Simulation summary

1. Mn3C2 (R-3c): r2SCAN V/N 9.5 Å3/atom
2. Nb8Mn (I4/mmm), (110) surface: r2SCAN work function φ 4.55 eV
3. (011) Ti3GeO8 surface (C222): r2SCAN+U surface energy per unit area 1.03 J m⁻²
4. Ba2SiSe4 (P21/m): the RPA on formation and cohesion (on r2SCAN's orbitals) cohesive energy in the random-phase approximation 4.21 eV per atom, E_f (RPA) -1.70 eV per atom
5. RbCdGeAs2 (P-1): r2SCAN+rVV10 modulus of rigidity 18 GPa, Young's modulus (Y) 46 GPa
6. Ba3SiO5 (I4/mcm): r2SCAN+rVV10 incompressibility 88 GPa
7. Al2GeSe (I-42d): HSE06 calculated electronic band gap 1.81 eV
8. orthorhombic BeSiN2 (Pna21): r2SCAN+rVV10 modulus of rigidity 188 GPa, Young's modulus (Y) 447 GPa